In the lab, Mn3Ga (Ni3Sn type (D0_19), P63/mmc) at ambient pressure shows a saturation moment per atom of 0.015 μB (0 K, from saturation magnetization).
Task: estimate the r²SCAN result for D019 Mn$_3$Ga (space group P6$_3$/mmc, No. 194) (at 4 GPa) (remark: not the ground state).
Answer: net magnetization 2.56 μ_B/atom

Q: What does r2SCAN+SOC give for MnPt9Au2 (space group P4/mmm) (+1.5% biaxial strain in the (100) plane, other dimensions held)?
A: The net magnetization is 0.40 μ_B/atom.

Q: What does r²SCAN give for Fe$_2$InSi (space group P4/mmm, No. 123) (in the Fe$_2$AlSi lattice)?
A: The net magnetization is 0.08 μ_B/atom.

Measurements on unstrained Mn4N (fcc, Pm-3m) find a saturation moment per atom of 0.228 μB.
Task: estimate the GGA-PBEsol result for Mn4N (space group Pm-3m) (-1.5% biaxial strain in the (110) plane) (remark: doubtful).
Answer: net magnetization 0.32 μ_B/atom

When ZrCo2Al (Fm-3m) is measured, the saturation moment per atom is 0.15 μB (L2_1).
Q: What does rev-vdW-DF2+SOC give for L21 ZrCo$_2$Al?
A: The net magnetization is 0.24 μ_B/atom.

Task: estimate the r2SCAN+D3(BJ) result for copper(II) fluoride (CuF$_2$) (space group Cmce, No. 64) (remark: not the ground state).
Answer: net magnetization 0.33 μ_B/atom

Task: estimate the PBEsol+SOC result for CaMnNa2O8P2 (space group P-3m1).
Answer: net magnetization 0.36 μ_B/atom

Task: estimate the GGA-PBEsol result for Cr$_8$Co$_6$PdPt (space group P2/m, No. 10).
Answer: net magnetization 1.55 μ_B/atom

In the lab, unstrained Fe3Pt (Cu3Au type, Pm-3m) shows a saturation moment per atom of 2.24 μB (0 K, ordered state).
Task: estimate the r²SCAN result for L12 Fe3Pt (space group Pm-3m) (+4.5% uniaxial strain along [110], other dimensions held).
Answer: net magnetization 2.36 μ_B/atom

Q: What does GGA-PBEsol give for MnZnF$_4$ (space group Pnc2, No. 30) (remark: not the ground state)?
A: The net magnetization is 0.83 μ_B/atom.

Task: estimate the GGA-PBEsol result for Mn$_6$Ga$_2$Al (space group C2/m, No. 12) (remark: doubtful).
Answer: net magnetization 0.25 μ_B/atom

Task: estimate the GGA-PBEsol result for Pt$_3$Mn$_4$Cu (space group I4/mmm, No. 139) (at 15 GPa) (remark: doubtful).
Answer: net magnetization 1.17 μ_B/atom